r2SCAN with semicore states predicts that a Ga atom (bonded to 4 O at 1.79 to 1.89 Å) (the lower in coupling of 2 such) in amorphous InGaZnO₄ cooled from the melt at 270 K/ps (defect-free, melt-quenched sample 2) (remark: such values missed their lab check; a learned potential made the glass) has a gallium-71 quadrupolar coupling C_Q of 17.6 MHz.